Simulation summary

| Compound | Symmetry | System | Functional | Remark | Result |
|---|---|---|---|---|---|
| SiH3CH3 adsorbed on Ni/Si-terminated NiSi(111) precovered with 1.7 CH2CHCH2 per nm² | - | 1.16 nm² cell | rev-vdW-DF2 | this method missed its lab check on clean surfaces | adsorption energy E_ads (negative = bound) -0.35 eV; adsorption energy difference from the bare surface (positive if weaker) 0.02 eV |
| H-terminated Si(110) (apart from the reaction site) | - | band of the bend of SiH bonded to three Si (4 modes per cell) at the reacting site after the step H2O(g) → OH* + H* (at two bonded surface atoms (bare Si and bare Si)), supercell cross-section 1.3 nm² | r2SCAN+rVV10 | not checked against measurements; the product may have lower forms | IR intensity per cell with the field normal to the surface 2.6 km/mol |
| MFM capacitor at V = 0 (film: Pca21 Hf₀.₅Zr₀.₅O₂ (111), both electrodes: Ru (0001)) | - | 6 cation planes thick, ordered alloy, hcp Ru strained to fit the film, abrupt single-domain model, polarization counted from cubic fluorite, with V in place of all the outermost cations and 1/2 O added for each outermost cation at its top interface, at the top electrode | PBEsol with a finer k-mesh on r2SCAN+rVV10 geometries | the same calculation in r2SCAN+rVV10 missed its lab check; sensitive to spin; includes any change in the interface's bonding | n-type SBH difference between polarization states (away from minus toward the electrode) -0.55 eV |
| gaseous CoCp(CO)(NMe3)⁺ | - | doublet, cation of: carbonyl(cyclopentadienyl)(trimethylamine)cobalt | PBE0-D3(BJ)//ωB97X-D3(BJ) | - | ΔE_el(doublet → quartet) 0.49 eV |
| bare rutile TiO2(110) | - | band of the Mo-O stretch of O bonded to Mo and Ti (mixed with the symmetric Mo-O stretch of O bonded to Mo and two Ti; one mode per cell) at the reacting site after the step MoO2Cl2 → MoO2Cl* + Cl*, 1.1 nm² cell | rev-vdW-DF2 | not checked against measurements; the product may have lower forms | IR intensity per cell with the field normal to the surface 56 km/mol |
| reaction ZrCpCl3* + H* → ZrCpCl2* + HCl* on Al-terminated D023-ZrAl3(110) | - | - | harmonic transition-state theory on rev-vdW-DF2 | this method missed its lab check on barriers; the path's real top is probably higher; only an estimate, as no saddle converged | 200 °C forward rate constant per site at unit coverages, log10(k/s⁻¹) -2.2; 300 °C forward rate constant per site at unit coverages, log10(k/s⁻¹) 0.5; 400 °C forward rate constant per site at unit coverages, log10(k/s⁻¹) 2.4; log₁₀(k_−1/s⁻¹), reverse step, per site with θ = 1 for each reacting adsorbate, T = 300 °C 10.5 |
| the fourth intermediate in the aqueous cleavage of the Si-O bond of SiF3-OSn(OH)3 (a cluster model of a silicate of Sn) by HF2⁻ | - | 3 further explicit waters, etchant at 1 mol/L, associative path; at this point: adduct | B3LYP-D4/C-PCM | - | Si–O(leaving group) distance 1.872 angstrom |
| the reaction Ir(EtCp)(cod)* → Ir(cod)* + (EtCp)* on Ir(111) precovered with 3.7 CO per nm² | - | 1.61 nm² cell, cod: 1,5-cyclooctadiene | rev-vdW-DF2 | this method missed its lab check on clean surfaces' barriers; the barrier may be too high, as the path starts above the reactants' lowest state; any barrier to entering the layer is left out; DFT didn't follow the whole path | transition-state energy relative to the gas-phase reactant -0.19 eV |
| adsorbed niobium cluster of 3 atoms on the clean W-terminated WC(0001) surface | - | most favorable adsorption geometry found, cluster unreacted with the surface | r2SCAN+rVV10 | this method missed its lab check | E_b = [n E_adatom/slab − E_cluster/slab − (n − 1) E_slab]/n 0.31 eV; detachment energy of one atom to an isolated adatom 0.54 eV; energy per atom relative to the bulk metal 0.66 eV; binding energy per atom relative to free atoms (positive = bound) 6.10 eV |
| Ca and Si co-doped wurtzite AlN (16.7% and 16.7% of cation sites, respectively) | - | biaxially strained (-3%) (0001) film, single Al₃₂Ca₈Si₈N₄₈ SQS, coherent polarization reversal through the layered hexagonal phase | r2SCAN+rVV10 | not checked against measurements | polarization reversal barrier 610.0 meV per formula unit; ΔE(reversed − initial), same dopant site occupancy -11.2 meV per formula unit; spontaneous polarisation along c, taken as half the switched charge 141.6 μC/cm² |
| bilayer WSSe with the S–S interface (Se–W–S/S–W–Se) and AbA BcB stacking | - | out-of-plane pressure of 2 GPa, stacking labeled bottom to top, anions in uppercase | r2SCAN+rVV10 | not checked against measurements | sheet density of electrons donated by the lower layer to the upper layer 3.26 ×10¹² cm⁻² |
| quartz (silica) | P3₂21 | nearest-neighbor C(O)–Zr(Si) pair, charge +1, spin 1/2, about C1 symmetry, nucleus: C with 1 O at 1.35 Å, 1 Si at 1.82 Å and 1 Zr at 2.13 Å, part of the defect and with the most spin | r2SCAN on HSE06 geometries | a lower, rearranged state exists; in a test radical the isotropic part was over 25% off the all-electron value | ¹³C Fermi contact term a 118 MHz; dipolar ¹³C hyperfine coupling constant T (A∥ = a_iso + 2T) 56.6 MHz |
| near-interface N vacancy in Si₂N₂O/Si(001) | - | 0.2 Å into the Si from interface 1, at a site bonded to 3 Si, Fermi level at the VBM of Si, against N2 molecules | r2SCAN | one site in one model; not checked against measurements | E^f (q = 0) 3.93 eV; E^f (q = -1) 4.46 eV |
| the aqueous oxidation of the Si-Si bond of SiH(SiH3)F-SiH3 (a cluster model of silicon) by ClO⁻ | - | 3 further explicit waters, etchant at 1 mol/L, multistep oxidation | ωB97M-V/C-PCM//B3LYP-D4 | this method missed its lab check; the change with temperature is unreliable; only the oxidant's O transfer was searched, and its Cl transfer may be much faster | log10 of the per-bond transition state theory rate in s⁻¹ at 80 °C in 1 M etchant 6.5 |
| C diffusion along the coincidence interface of Rh(111) with Ta-terminated WC-type TaN(0001) | - | matched at 16:13 surface cells, rotated by 13.9°, TaN strained by 1.5% and 1.5% | PBEsol | the same calculation in r2SCAN missed its lab check; an idealized interface; metastable, as the host can rebuild around the defect | Q along [1̄01] (formation + migration) 2.21 eV; Q along [12̄1] (formation + migration) 2.21 eV; activation energy in the easiest direction minus the bulk value 0.39 eV; E_a,gb(min) − E_a,bulk + ΔE_seg -0.32 eV |
| amorphous In-Ga-Zn oxide (In:Ga:Zn = 5:1:3) | - | Zn atom (bonded to 3 O; to 5 O without the defect; 3.36 Å from the defect) at interstitial H (charge -1; as H on metal; nearest metals In at 1.8 Å, In at 1.9 Å, Zn at 2.8 Å, Ga at 2.9 Å and Zn at 3.2 Å) | r2SCAN | such values missed their lab check; a learned potential made the glass; usually not the lowest form at this charge | C_Q (e²qQ/h) of ⁶⁷Zn 43.8 MHz; EFG tensor asymmetry 0.63 |
| gallium nitride (GaN) | - | Mn(Ga) defect, q = +2, 2 unpaired e⁻, directional avg., excl. free-carrier scattering | PBEsol (partly with r2SCAN force constants) + T-matrix and Boltzmann transport | the same calculation in r2SCAN missed its lab check on dopants that give free carriers; the defect's scattering is probably a little low; leaves out scattering by the defect's spin or reorientation; the change in the bonds probably reaches beyond the atoms calculated; from a small supercell, whose images affect the defect strongly | critical defect concentration for a 10% drop in κ_L at 300 K 1.3e+19 cm^-3; critical defect concentration for a 50% drop in κ_L at 300 K 2.9e+20 cm^-3 |
| cadmium telluride (CdTe) | - | nearest-neighbor F(Te)–Va(Cd) pair, charge +1, Cs symmetry, local vibrational mode: the 2nd highest of 2 found about its light atoms | RPBE at r2SCAN's lattice | the structure may be metastable in r2SCAN | ω_harm (64-site cell, 1 k-point) 208 cm^-1 |
| CO on a clean Ge(111) slab with a (2×2) adatom–rest-atom structure | - | molecular adsorption, coverage 0.60 nm⁻² | r2SCAN+rVV10 | this method missed its lab check; at best metastable, as a reacted form is lower in r2SCAN+rVV10 | adsorption energy (negative if bound) -0.18 eV |
| germanium dangling bond with three silicon neighbors near the interface between SiO₂ and relaxed Si₀.₇₅Ge₀.₂₅(001) | - | 0.5 Å into the Si0.75Ge0.25 from interface 2, total charge 0, reaction: Ge• + H2O → Ge-OH + H | HISS + transition-state theory with a kT/h prefactor | one path at one site in one model; the released atom ends up bonded, not free; not checked against measurements | log10 of the forward rate constant (s⁻¹) from the ZPE-corrected barrier at 125 °C -10.7; log10 of the forward rate constant (s⁻¹) from the ZPE-corrected barrier at 400 °C -0.8 |
| rutile SnO2 | P42/mnm | N on O's site next to a vacancy of O, charge +1, Cs but nearly C2v symmetry, local vibrational mode: the only one | r2SCAN | its lab check passed, but had no case like this | harmonic wavenumber shift Δν for ¹⁵N-for-¹⁴N substitution at the defect's nitrogen atom -24.8 cm^-1 |
| Ta2AlC | P63/mmc | V on Al's site | optB86b-vdW on r2SCAN geometries | not checked against measurements | defect formation energy of dissolved V, chemical potentials fixed by bulk V and bulk Al 1.11 eV |
| Ti_Sc at the CSL interface between Al₃Sc(111) and 3C-SiC(111) with Si termination of the 3C-SiC | - | 1.16 nm² of interface per solute atom, surface cell ratio 4:13, relative rotation 13.9°, residual SiC strain 4.1% / 4.1% | RPBE | the same calculation in r2SCAN missed its lab check; an idealized interface, with no sites tried inside the SiC; the conductor would break within itself first; includes a transfer of charge that parted faces wouldn't have | Rice-Wang change in cleavage work per impurity atom (negative when embrittling), impurity left on the SiC side of the cleaved interface 2.40 eV |
| a single Ag adatom at a close-packed step of Al(100) | - | - | transition-state theory on r2SCAN+rVV10 | this method missed its lab check on barriers | terrace site-to-site jump frequency per path at 25 °C 100 s⁻¹; terrace site-to-site jump frequency per path at 100 °C 13000 s⁻¹; terrace site-to-site jump frequency per path at 250 °C 3.2e+06 s⁻¹; terrace site-to-site jump frequency per path at 400 °C 6.7e+07 s⁻¹ |